DFT results

We ran transition-state theory on PBEsol with r²SCAN+rVV10's prefactor on a single ruthenium adatom at an A-type step, with its square microfacet, on Os(0001) (remark: the same calculation in r2SCAN+rVV10 missed its lab check on barriers) and found that its rate constant k(25 °C) per path for terrace hops is 0.26 s⁻¹, its rate constant k(100 °C) per path for terrace hops is 120 s⁻¹, its rate constant k(250 °C) per path for terrace hops is 120000 s⁻¹ and its rate constant k(400 °C) per path for terrace hops is 5.8e+06 s⁻¹.